Computed values

With transition-state theory on HSE06-D3(BJ)//r2SCAN+rVV10, we obtain for the reaction OH* + EtSH → SEt* + H2O (EtSH = ethanethiol) on amorphous SiO2 with 4.1 OH per nm² (1.45 nm² cell, gas at 10 Pa) (remark: r2SCAN+rVV10 missed its lab check on sticking probabilities; one patch of a glass that a learned potential made; the slab has a lower form) a log10 of the net rate per site in s⁻¹, ignoring competing reactions (150 °C) of -12.3, a log10 of the net rate per site in s⁻¹, ignoring competing reactions (250 °C) of -10.0, a log10 of the net rate per site in s⁻¹, ignoring competing reactions (350 °C) of -8.5 and a log10 of the net rate per site in s⁻¹, ignoring competing reactions (450 °C) of -7.3.